DFT results

One Ne atom in phosphosilicate glass (PSG) with P:Si = 1:8 (Si32P4O74 model) (at the migration bottleneck of one glass model, inside a ring with 10 Si, 1 P and 11 O members, centred 2.21 Å from the nearest atom before gas insertion, tightest contact 2.41 Å from guest Ne to host O) was studied in r2SCAN+rVV10 (remark: not checked against measurements; the glass is a bond-switching model), where its barrier to permeation (highest point of the easiest path through the glass, relative to the free gas) equals 0.27 eV, its barrier to diffusion (highest point of the easiest path through the glass, relative to the lowest site) equals 0.42 eV and its zero-point correction to the barrier to permeation equals 0.03 eV.